Simulation summary

At the RPBE on rescaled r2SCAN geometries level, Br at a vacancy trap site in Al [Fm-3m] (vacancies in thermal equilibrium, HBr and H2 partial pressures of 1 bar each, neglecting compound formation) (remark: not checked against measurements) shows a log10 of the solubility in Br atoms per host atom (100 °C) of -39.7, a log10 of the solubility in Br atoms per host atom (400 °C) of -23.8 and a log10 of the solubility in Br atoms per host atom (800 °C) of -16.4. According to PBEsol on rescaled r2SCAN geometries, a Br_i center in Ru2Al3 [I4/mmm] (p(Br2) = 1 bar, compound formation neglected) (remark: not checked against measurements; the small cell strains the interstitial, raising its energy) has a log10 of the solubility in Br atoms per host atom (100 °C) of -82.9, a log10 of the solubility in Br atoms per host atom (400 °C) of -48.5 and a log10 of the solubility in Br atoms per host atom (800 °C) of -32.4.